2H-SnS2 in P-3m1, S monovacancy (V_S); r²SCAN+rVV10 with HSE06 band edges (remark: further charges may be stable); zero-phonon line for hole capture in charge state 0 1.51 eV; relaxation energy E_rel (hole capture, initial charge 0) 0.64 eV; mean phonon energy Eph for capture of a hole by the 0 charge state 21 meV; classical hole capture barrier (q = 0) 0.30 eV; peak emission energy Eem for hole capture at charge 0 (if radiative) 0.87 eV; spectral width of the emission at T = 300 K (h⁺ capture, initial q = 0) 0.44 eV
Sc0.246Y0.754N in Fm-3m, random alloy; r²SCAN; ΔHf -1.97 eV atom⁻¹
Ca6GaN5 in P63/mcm, H interstitial (H_i), in the growth limit that most favours this defect; r²SCAN with HSE06 band edges (remark: further charges may be stable); defect formation energy with EF halfway between the VBM and CBM -0.35 eV
Ba7Al13 in P-3m1, (0001) surface, ending in half a plane of Ba over Al; r²SCAN; surface energy 0.47 J m⁻²
KHfS2F in P21/m, F on the S site (F_S), on the 2e position, fractional coordinates 0.66, 0.25, 0.37; HSE; E(+/0) - E_VBM 2.67 eV; donor ionization energy (+/0) 0.08 eV
rutile SnO2, In–Al defect pair (In_Sn–Al_Sn); HSE (remark: Al_Sn–In_Sn(+2) can rearrange into a lower defect; the host may rearrange around Al_Sn–In_Sn(+2)); spin magnetic moment in the +2 charge state 2 μB
VH2(110) surface in I4/mmm, terminated by a half-occupied layer of V, with 2 H beneath; r²SCAN; isotropic part of the surface stress tensor (positive for tension) -1.6 N/m
Pd0.254Ag0.746 in Fm-3m, random alloy; r²SCAN; E_mix -60.0 meV/atom; regular solution parameter Ω -0.317 eV per shared site; net spin magnetization 0.00 μB per atom; ρ 10.76 g/cm3; excess volume relative to Vegard's law -0.6 %
La2ZnIrO6(11-3) surface in P21/c, O-terminated, with 3 O beneath, from the bulk band edges; r²SCAN; ionisation energy 4.75 eV
BaB2Se4 in Cccm, K atom occupying a Ba lattice site (K_Ba), in the growth limit that most favours this defect; r²SCAN+rVV10 with HSE06 band edges (remark: further charges may be stable); defect formation energy with EF halfway between the VBM and CBM -0.07 eV
LiTbSe2 in R-3m, Tb on the Li site (Tb_Li), in the growth limit that most favours this defect; r²SCAN with HSE06 band edges (remark: further charges may be stable); formation energy (charge +2, Fermi level at VBM) -4.04 eV; formation energy (charge +1, Fermi level at VBM) -1.79 eV; formation energy (charge 0, Fermi level at VBM) 0.50 eV
Sr3WO6 in R-3, F atom occupying an O lattice site (F_O), on the 18f position with (x, y, z) = (0.03, 0.18, 0.41); r²SCAN with HSE06 band edges (remark: further charges may be stable); spectral width of the emission at T = 300 K (h⁺ capture, initial q = 0) 0.70 eV